DFT results

Task: estimate the SevenNet-l3i5 (machine-learned potential) result for Sr2SnPbO6 (space group P4/mmm, #123).
Answer: wavenumber of the lowest-lying optical phonon at the Brillouin zone centre (negative if imaginary) -99.10 cm⁻¹

Task: estimate the MACE-MPA-0 (machine-learned potential) result for CaF2-type NiSi2 (under biaxial strain of +2.4% in the (001) plane).
Answer: wavenumber of the lowest-lying optical phonon at the Brillouin zone centre (negative if imaginary) 244.1 cm⁻¹

Q: What does PBEsol give for CuH (space group P63mc) (-2% biaxial strain in the (10-10) plane)?
A: The wavenumber of the lowest-lying optical phonon at the Brillouin zone centre (negative if imaginary) is 96.06 cm⁻¹.

Task: estimate the PET-OMAD-S (machine-learned potential) result for Ni3Au2Cd3 (space group Pmmm, #47) (+1.6% equibiaxial strain in (001), other strain components zero).
Answer: wavenumber of the lowest-lying optical phonon at the Brillouin zone centre (negative if imaginary) 56.65 cm⁻¹

Q: What does PET-OMat-S (machine-learned potential) give for a nanosheet of MoSSe (both in-plane lattice constants changed by +2%)?
A: The wavenumber of the lowest-lying optical phonon at the Brillouin zone centre (negative if imaginary) is 197.3 cm⁻¹.

Task: estimate the PET-OMat-S (machine-learned potential) result for AuAg2Sb3 (space group Amm2).
Answer: wavenumber of the lowest-lying optical phonon at the Brillouin zone centre (negative if imaginary) -29.33 cm⁻¹

Task: estimate the PBE result for Cu3Au-type Pd3Sn.
Answer: wavenumber of the lowest-lying optical phonon at the Brillouin zone centre (negative if imaginary) 103.6 cm⁻¹

Q: What does PET-OMAD-S+D3(BJ) (machine-learned potential) give for vacancy-ordered double perovskite Cs2SnCl6 (under biaxial strain of +1% in the (001) plane)?
A: The wavenumber of the lowest-lying optical phonon at the Brillouin zone centre (negative if imaginary) is 52.40 cm⁻¹.